First-principles data

1. Au1 Ta1 Te5 W1 (space group Pm): r2SCAN+rVV10 volume 27.6 Å3/atom
2. Li2 N6 Ti3 V1 (space group Pm): DFT-r2SCAN volume 10.8 Å3/atom
3. Fe1 Ge3 Pd2 (space group Pnma): DFT-r2SCAN largest local moment 2.01 μB, magnetic polarization J 0.00 T, absolute spin polarisation at the Fermi level 0.00 %, energy of the lowest non-ferromagnetic order relative to the ferromagnetic state -70.8 meV per magnetic atom
4. FeSbO4 (iron antimonate) (space group Pnc2): r2SCAN+U maximal altermagnetic spin-splitting energy 0.35 eV, mean altermagnetic band splitting 0.038 eV, energy of the lowest non-altermagnetic order relative to the lowest altermagnetic order 2.4 meV per magnetic atom